PBEsol gives cubic CsRbPtI6 [F-43m, No. 216] a calculated energy band gap of 0.30 eV. PBE gives a (100)-oriented surface of monoclinic Ti2BC [P21/m, No. 11] (slab thickness = 4.4 Å) a calculated energy band gap of 0.00 eV.